## amorphous InGaZnO4 (cooled at 3 K/ps), O atom (neighbours Ga at 1.99 Å (which has 5 O), Zn at 2.00 Å (4 O), In at 2.27 Å (6 O), In at 2.44 Å (6 O); H at 2.19 Å; 2.2 Å from the defect) at interstitial H (charge 0; as H on metal; nearest metals Zn at 1.7 Å, Ga at 2.2 Å, Ga at 2.7 Å, In at 2.9 Å and Zn at 3.2 Å)
LAK on r2SCAN geometries results
remark: a learned potential made the glass; this form is never the stable one in HSE06
Fermi contact coupling A_iso of ¹⁷O: -76.0 MHz
principal ¹⁷O hyperfine coupling constant of smallest magnitude: -40.0 MHz
intermediate-magnitude ¹⁷O A-tensor principal component: -40.0 MHz
principal value of A(¹⁷O) with the largest magnitude: -147 MHz